Computed values

NiAuCo3In [P-6m2, hexagonal]; WC; electronic DOS in a window of about ±0.2 eV centered on the Fermi energy: 1.279 states/eV per atom; spin polarization near the Fermi level: -68.12 %; largest atomic spin magnetic moment: 1.708 Bohr magnetons
ScMnAu2 [P4/mmm, tetragonal]; DFT (PBEsol) (remark: not the ground state); net magnetization: 0.9 μB per atom